compound & system & functional & E_vac(after adsorption) − E_vac(before adsorption) [eV] \\
\hline
adsorbed Si₂H₆ on the hydroxylated (001) surface of monoclinic HfO₂, with 7.6 bridging OH groups per nm² & adsorbed as the whole molecule, 0.95 per square nanometre & r²SCAN+rVV10 & -0.06 \\